Simulation summary

Formula & Space group & Case & Method & Remark & Result \\
\hline
copper & Fm-3m, cubic & Cu-site V impurity at the edge dislocation (b = 1/2⟨110⟩), b = 1/2⟨110⟩, line direction ⟨112⟩, slip plane (111), defect spacing of 8.7 Å along the line & RPBE on PBEsol geometries & the same calculation in r2SCAN missed its lab check & dislocation binding energy E_b (E_b > 0 means attraction) 0.09 eV \\
GaAs & F-43m & Ga vacancy at the As core of the 30° Shockley partial, Burgers vector 1/6⟨112⟩, line along ⟨110⟩, glide plane (111), core structure: glide set, with its core atoms paired along the line, one defect per 16.0 Å of line & r²SCAN & this method missed its lab check in Si & defect–dislocation interaction energy at defect charge q = 0, with attraction counted as positive 0.98 eV \\
SiC & P63mc & O on C's site at the Si core of the basal 90° Shockley partial, 4H polytype, Burgers vector 1/3⟨1-100⟩, line along ⟨11-20⟩, glide plane (0001), core structure: glide set, with the double-period reconstruction, one defect per 12.3 Å of line & dielectric-dependent r²SCAN hybrid on r²SCAN geometries & the same calculation in r2SCAN missed its lab check in Si & dislocation binding energy with the Fermi level at the middle of the band gap, positive if attractive, defect charge +2 in the bulk and 0 at the dislocation core 1.04 eV \\
molybdenum & Im-3m, cubic & substitutional Sc on the Mo site at the 1/2⟨111⟩ 71° mixed dislocation, b = 1/2⟨111⟩, line direction ⟨111⟩, slip plane (110), defect spacing of 8.1 Å along the line & r²SCAN on PBEsol geometries & this method missed its lab check in other metals & dislocation binding energy E_b (E_b > 0 means attraction) 0.73 eV \\